Ca<sub>2</sub>Sn (001) [Pnma]/TaON (100) [P2<sub>1</sub>/c] was studied in r2SCAN+rVV10, where its work of separation equals 1.35 J/m², its shortest distance across equals 2.20 Å and its interface dipole equals -2.26 eV.
F-43m ZnTe(110) on F-43m GaN(110) was studied in r2SCAN+rVV10 with HSE06 band edges, where its valence offset (film less substrate) equals 1.34 eV and its conduction offset (film less substrate) equals 0.374 eV.
Within r2SCAN+rVV10, R-3m Bi(0001) on Fm-3m Rh2P(111) is found to have a work of separation of 1.15 J/m², a shortest distance across of 2.66 Å and a contact potential of -0.633 eV.
CsBr (110) [Pm-3m]/PtS (101) [P4<sub>2</sub>/mmc] was studied in r2SCAN+rVV10, where its work of separation equals 0.514 J/m², its shortest distance across equals 2.67 Å and its interface dipole equals -1.61 eV.
LaPd<sub>3</sub> (100) [Pm-3m]/NaTlO<sub>2</sub> (10-14) [R-3m] was studied in r2SCAN+rVV10, where its shortest distance across equals 2.18 Å and its interface dipole equals -0.399 eV.
Within r2SCAN with HSE06 band edges, InMg on amorphous ZrO2 (remark: a learned potential made the glass; doubtful) is found to have a hole barrier of 4.37 eV.
amorphous Al0.5Ta0.5O1.45N0.36 on 4H-SiC was studied in DFT (r2SCAN) (remark: a learned potential made the glass), where its insulator density equals 5.86 g/cm³ and its insulator's optical permittivity equals 3.93.
LaSe (100) [Fm-3m]/TbTe (100) [Fm-3m] was studied in r2SCAN+rVV10, where its work of separation equals 1.22 J/m², its shortest distance across equals 2.87 Å and its contact potential equals -1.01 eV.
Fm-3m GeTe(111) on F-43m GaAs(111)A, fit 4 was studied in r2SCAN+rVV10 with HSE06 band edges, where its valence offset (film less substrate) equals 0.634 eV and its conduction offset (film less substrate) equals -0.391 eV.
TaSb<sub>2</sub> (20-1) [C2/m] on a GeAsSe (001) [Pnna] substrate was studied in r2SCAN+rVV10 with HSE06 band edges (remark: this method failed a lab check: a barrier's change between two metals on one substrate), where its electron barrier equals 1.05 eV and its hole barrier equals 1.23 eV.
the AuZr–HfSiO<sub>4</sub> interface was studied in DFT (r2SCAN) (remark: a learned potential made the glass), where its work function of the parted electrode equals 3.51 eV and its unrelaxed work of separation equals 1.85 J/m².
Fm-3m Cs2PtCl6(111) on Pbam Pb3O4(110) was studied in r2SCAN+rVV10, where its work of separation equals 0.358 J/m², its shortest distance across equals 3.15 Å and its interface dipole equals -0.218 eV.
Within r2SCAN+rVV10, BaBiO<sub>3</sub> (111) [C2/m]/CsGeI<sub>3</sub> (11-20) [R3m] is found to have a work of separation of 0.724 J/m², a shortest distance across of 1.81 Å and an interface dipole of -1.28 eV.
SrS (100) [Fm-3m]/PbSe (100) [Fm-3m], coincidence cell 2 was studied in r2SCAN+rVV10, where its work of separation equals 0.435 J/m², its shortest distance across equals 2.97 Å and its interface dipole equals -0.672 eV.
ZnPdF<sub>6</sub> (01-12) [R-3]/CuInSe<sub>2</sub> (101) [I-42d] was studied in r2SCAN+rVV10, where its work of separation equals 0.605 J/m², its shortest distance across equals 1.95 Å and its interface dipole equals 2.56 eV.
Within r2SCAN+rVV10, Cr (100) [Im-3m]/NbRu (101) [P4/mmm] is found to have a work of separation of 3.58 J/m², a shortest distance across of 2.48 Å and a contact potential of -0.601 eV.
C2/m Ga2O3(100) on F-43m CdS(100) was studied in r2SCAN+rVV10, where its work of separation equals 0.545 J/m², its shortest distance across equals 2.35 Å and its interface dipole equals 0.0990 eV.
SrWO<sub>4</sub> (001) [I4<sub>1</sub>/a]/Bi<sub>2</sub>MoO<sub>6</sub> (100) [Pca2<sub>1</sub>] was studied in r2SCAN+rVV10, where its work of separation equals 1.20 J/m², its shortest distance across equals 2.43 Å and its interface dipole equals -0.524 eV.
Au (110) [Fm-3m]/AlInP<sub>2</sub> (100) [P-4m2] [zincblende (110)] was studied in r2SCAN+rVV10, where its shortest distance across equals 2.35 Å and its interface dipole equals 0.416 eV.
Nb<sub>2</sub>C (100) [Pnma]/Na<sub>2</sub>PtO<sub>2</sub> (011) [Immm] was studied in r2SCAN+rVV10, where its shortest distance across equals 2.15 Å and its interface dipole equals 2.70 eV.
NiO (100) [Fm-3m]/Cu<sub>2</sub>CdGeTe<sub>4</sub> (001) [I-42m] was studied in r2SCAN+rVV10, where its work of separation equals 0.805 J/m², its shortest distance across equals 1.99 Å and its interface dipole equals -0.327 eV.
P63/mmc Nb2AlC(0001) on Pm-3m KZnF3(100) was studied in r2SCAN+rVV10 with HSE06 band edges (remark: this method failed a lab check: a barrier's change between two metals on one substrate), where its electron barrier equals 1.63 eV and its hole barrier equals 4.75 eV.
Within r2SCAN+rVV10, P4/mmm TiAlN2(001) [rock salt (100)] on Fddd RuGa2(111) (remark: this method failed a lab check: work of separation) is found to have a work of separation of 1.85 J/m².
Fd-3m C(100) on Pnma SrH2(100), fit 2 was studied in r2SCAN+rVV10, where its shortest distance across equals 1.11 Å.